With r²SCAN-D4//ωB97X-D3(BJ), we obtain for the gas-phase dissociative electron attachment e⁻ + SnHEt2 → SnEt2 + H⁻ (remark: not checked against measurements) a thermodynamic energy threshold E_thr at 0 K of 1.41 eV.